Calculated properties

Within revTPSS, monoclinic GeSi2N4 in P2_1/m is found to have a theoretical smallest direct gap of 3.893 eV.

Within DFT-LDA, the (11-20) facet of WC-type tantalum(III) nitride (8.9 Å thick film) is found to have a work function of 4.68 eV. Experiment gives TaN (phase not stated) a work function of 4.3 eV (film, approximate, gate metal).

The (110) facet of cubic gallium monophosphide (3.8 Å thick film) was studied in GGA-PBEsol, where its surface energy equals 0.70 J/m². Measurements on it find a surface energy of 1.5 J/m² (single crystal, (110) face, indentation bend fracture).

The (010) facet of orthorhombic ordered W0.5Mo0.5Si2 in Cmmm (15.6 Å thick film) was studied in r2SCAN+rVV10, where its work function equals 4.65 eV.

The (11-20) facet of rhombohedral RhCo in R-3m (6.5 Å thick film) was studied in GGA-PBE, where its density of states within about 0.2 eV of the Fermi level equals 1.392 states/eV per atom, its spin polarisation near the Fermi level equals -26.60 % and its largest spin moment on one atom equals 2.030 μB.

A neutral W vacancy in WTaS4 in P-6m2 (24-atom cell) was studied in PBE+D3(BJ), where its density of states within about 0.4 eV of the Fermi level equals 0.633 states/eV per atom.

The (11-20) surface of BeCdHgSe3 in P3m1 (4.1 Å film) was studied in HSE, where its electron affinity equals 3.59 eV.

The (101) surface of FeO in P42/mmc (9.7 Å film) was studied in GGA-PBEsol (remark: not the ground state), where its mean distance to the nearest neighbour equals 1.861 Å, its distance between the film's outermost nuclei equals 8.915 Å and its shortest distance between two atoms equals 1.823 Å.

Within GGA-PBEsol, Hg_{Ga} in trigonal In2GaAs2Sb in P3m1 (1 in every 4 substituted) is found to have a density of states within about 0.4 eV of the Fermi level of 0.142 states/eV per atom.

As_{Al}⁰ (site 3 of 5) in triclinic GaAl5As4Sb2 in P1 (24-atom host supercell, chemical potentials taken from the elemental phases) was studied in SCAN (remark: doubtful: it includes the strain energy of another functional's geometry), where its formation energy equals 2.36 eV.

Within GGA-PBE, a slab model of the (0001) surface of GaAlO3 (approx. thickness 9 Å, Sc instead of the outermost Ga) is found to have a mean distance to the nearest neighbour of 1.893 Å, a height between the outermost atoms of 7.671 Å and a distance from a replaced site to the nearest atom of the rest of the film of 1.911 Å.

Within revPBE, a slab model of the (10-10) surface of nickel (approx. thickness 9 Å, Au instead of the outermost Ni) is found to have a theoretical band gap of 0.00 eV.